First-principles data

According to rev-vdW-DF2//r2SCAN+rVV10, SiMe3(NMe2) adsorbed on dried amorphous SiO2, with strained, exposed Si and 1.4 free OH per nm² (coverage 0.69 per nm², intact) (remark: the same calculation in r2SCAN+rVV10 missed its lab check; one small patch, and a learned potential made the glass; the surface is metastable, as it has a lower form) has an adsorption energy E_ads (negative = exothermic) of -1.71 eV.